Calculated properties

According to r2SCAN meta-GGA, CaYIr2 (P4/mmm) has a volume of 19.7 Å³ per atom.
According to HSE06 hybrid DFT, KSeO2H (P21/m) has a volume of 18.3 Å³ per atom.
At the SevenNet-l3i5 (machine-learned potential) level, WTiB2 (Amm2, #38) shows a volume of 10.4 Å³ per atom.
At the DFT (PBEsol) level, LaNaTe2 (R-3m, #166) shows a volume of 33.5 Å³ per atom.
At the r2SCAN meta-GGA level, RbScGeBr5Cl (P1) shows a volume of 35.7 Å³ per atom.
At the DFT (PBEsol) level, In2SbBi (I-42d, #122) shows a volume of 36.2 Å³ per atom.
At the PET-OMAD-S (machine-learned potential) level, Al2LiTi3 (Cmmm, #65) shows a volume of 15.6 Å³ per atom.
At the PET-OMAD-S (machine-learned potential) level, Cs2H2S (I4/mmm, #139) shows a volume of 25.5 Å³ per atom.